First-principles data

Calculations on In–O bond cleavage in In(OH)<sub>2</sub>(H<sub>2</sub>O)-OIn(OH)<sub>2</sub>(H<sub>2</sub>O) (a cluster model of In<sub>2</sub>O<sub>3</sub>) by Cl⁻ in aqueous solution (with 3 extra explicit water molecules and 1 M etchant, route where the new group first attaches to the metal) with PBE0-D3(BJ)/SMD//B3LYP-D4 (remark: this method missed its lab check; the metal has fewer neighbors than in many solids, so may react far more easily than its film; the metal may hold too few waters; ωB97M-V's barriers on metals are below measured ones; forms with a further bridge, which can be much lower, were left out) yield a ΔG‡ at 25 °C (maximum rise in G from the reactants or any prior minimum) of 35.4 kJ mol⁻¹ and a log10 of the pseudo-first-order Eyring rate constant per bond in s⁻¹ at 25 °C and 1 mol/L etchant of 6.6.